Computed values

stannite Cu₂ZnGeTe₄, Si dopant on a Ge site, site fraction 1/4 by r2SCAN meta-GGA → substitutional energy 0.01 eV
trigonal GaAlAs₂ (P3m1), Pb dopant on a Ga site (site 1 of 3), site fraction 1/12 by SCAN+rVV10 (remark: doubtful: it includes the strain energy of another functional's geometry) → substitutional energy 1.85 eV
Zr4SnC2As (P-6m2), P substituting for As, 1 in 4 by r2SCAN meta-GGA → substitutional energy -0.33 eV
cubic CaSiO3 perovskite (Pm-3m), W substituting for Ca, 1 in 8 by r²SCAN+D3(BJ) (remark: doubtful: the run may have ended in a false, metastable or unconverged electronic or spin state) → substitutional energy 11.84 eV
tetragonal Hf₂PdCu₂ (P4/mbm), Ag dopant on a Pd site, site fraction 1/6 by OFR2 (remark: doubtful: it includes the strain energy of another functional's geometry) → substitutional energy 1.05 eV
Hf₂SnSe₆, vanadium dopant on a Sn site in a sheet, site fraction 1/4 by r²SCAN+rVV10 (remark: doubtful: it includes the strain energy of another functional's geometry) → substitutional energy -1.13 eV
trigonal Cd₇ZnTe₈ (P3m1), Cl dopant on a Te site (site 3 of 8), site fraction 1/24 by r2SCAN meta-GGA → substitutional energy 0.44 eV
ZrF4 (I41/amd), Hf substituting for Zr, 1 in 8 by DFT-LDA (remark: doubtful: it includes the strain energy of another functional's geometry) → substitutional energy 0.04 eV
monoclinic In₄Al₃As₂Sb₅ (Cm), Pb dopant on an In site (site 3 of 4), site fraction 1/12 by rMS-RPBEl (remark: doubtful: it includes the strain energy of another functional's geometry) → substitutional energy 0.95 eV
SnSb2Te4 (R-3m), Hf substituting for Sn, 1 in 4 by HSE06 hybrid DFT (remark: doubtful: it includes the strain energy of another functional's geometry) → substitutional energy -0.34 eV
tetragonal LaSc₃Zn₄ (P4/mmm), Ta dopant on a Sc site (site 2 of 3), site fraction 1/12 by DFT (PBEsol) → substitutional energy 1.80 eV
tetragonal TaWMo₃ (I4mm), Nb dopant on a W site, site fraction 1/5 by HSE06 hybrid DFT → substitutional energy -0.34 eV
monoclinic PbTi₃O₇ (P2₁/m), Zr dopant on a Ti site (site 3 of 3), site fraction 1/12 by HSE06 hybrid DFT (remark: doubtful: it includes the strain energy of another functional's geometry) → substitutional energy -0.68 eV
rhombohedral Na₂ScO₆I (R-3), Te dopant on an I site, site fraction 1/4 by r²SCAN+D3(BJ)+SOC → substitutional energy -1.21 eV
monoclinic K₂BaThS₄ (P2/m), Nb dopant on a Th site, site fraction 1/4 by MACE-MPA-0 (machine-learned potential) → substitutional energy 4.38 eV
AgCu2TiS4 (I-42m), Sb substituting for S, 1 in 16 by r²SCAN+rVV10+SOC (remark: doubtful: it includes the strain energy of another functional's geometry) → substitutional energy 1.65 eV